dissociative electron ionisation of an isolated RuCl4 molecule into RuCl3⁺, atomic chlorine and 2 outgoing electrons / PBE0-D3(BJ)//ωB97X-D3(BJ) (remark: not checked against measurements; a ground state's spin is unsure) / thermodynamic energy threshold E_thr at 0 K 11.92 eV
dissociative electron ionisation of an isolated SiFCl2Br molecule into SiFClBr⁺, atomic chlorine and 2 outgoing electrons / PBE0-D3(BJ)//ωB97X-D3(BJ) (remark: not checked against measurements) / thermodynamic energy threshold E_thr at 0 K 12.75 eV
gas-phase ion-pair formation e⁻ + MoCl3(NCMe) → MoCl3⁻ + MeCN⁺ + e⁻, NCMe: acetonitrile / B2GP-PLYP-D3(BJ)//ωB97X-D3(BJ) (remark: not checked against measurements) / thermodynamic energy threshold E_thr at 0 K 10.49 eV
dissociative electron capture by gaseous WCl5(AsH3) to give WCl4(AsH3)⁻ and atomic chlorine / ωB97M-V//ωB97X-D3(BJ) (remark: not checked against measurements; far from the other functionals) / thermodynamic energy threshold E_thr at 0 K 0.24 eV
gas-phase dissociative electron attachment e⁻ + Ti(OEt)4 → Ti(OEt)3 + OEt⁻ / r²SCAN-D4//ωB97X-D3(BJ) (remark: not checked against measurements) / thermodynamic energy threshold E_thr at 0 K 2.56 eV
gas-phase ion-pair formation e⁻ + Nb(NtBu)Cl2 → NbCl2⁻ + NtBu⁺ (rearranged) + e⁻ / B2GP-PLYP-D3(BJ)//ωB97X-D3(BJ) (remark: not checked against measurements; a ground state's spin is unsure) / thermodynamic energy threshold E_thr at 0 K 10.44 eV
gas-phase dissociative electron attachment e⁻ + HfCp(OH) → HfCp + OH⁻ / PBE0-D3(BJ)//ωB97X-D3(BJ) (remark: not checked against measurements) / thermodynamic energy threshold E_thr at 0 K 4.03 eV
the gas-phase ion-pair formation e⁻ + RuO → Ru⁺ + O⁻ + e⁻ / r²SCAN-D4//ωB97X-D3(BJ) (remark: not checked against measurements; includes a large, rough spin-orbit shift; an atom's spin-orbit lowering may be too small) / thermodynamic energy threshold E_thr at 0 K 11.26 eV
dissociation of an isolated SiFBr2I molecule into SiFBrI and Br⁻ upon capture of a free electron / ωB97M-V//ωB97X-D3(BJ) (remark: not checked against measurements) / thermodynamic energy threshold E_thr at 0 K 0.62 eV
electron-induced dipolar dissociation of gaseous O2CH into O⁻ and HCO⁺, parent molecule: the neutral radical of the formato ligand / PBE0-D3(BJ)//ωB97X-D3(BJ) (remark: not checked against measurements) / thermodynamic energy threshold E_thr at 0 K 11.43 eV
dissociative electron capture by gaseous CF3CHF to give CF3CF⁻ and atomic hydrogen, parent molecule: 1,2,2,2-tetrafluoroethyl radical / CCSD(T)//ωB97X-D3(BJ) (remark: not checked against measurements) / thermodynamic energy threshold E_thr at 0 K 2.28 eV
gas-phase ion-pair formation e⁻ + Ru(NMe2) → Ru⁺ + NMe2⁻ + e⁻ / PBE0-D3(BJ)//ωB97X-D3(BJ) (remark: not checked against measurements; an atom's spin-orbit lowering may be too small) / thermodynamic energy threshold E_thr at 0 K 9.10 eV